DFT results

formula; space group; method; result
AuPd2Fe; P4/mmm, no. 123; r²SCAN; "Fe 3d projected DOS at the Fermi level (states/eV per Fe atom) 0.73; Pd 4d projected DOS at the Fermi level (states/eV per Pd atom) 0.13; Au 5d projected DOS at the Fermi level (states/eV per Au atom) 0.035"
PdPt4Sb2; P4/mmm; r²SCAN; "intensity reflection coefficient at 450 nm 57 %; intensity reflection coefficient at 550 nm 61 %; intensity reflection coefficient at 633 nm 58 %; intensity reflection coefficient at 650 nm 58 %"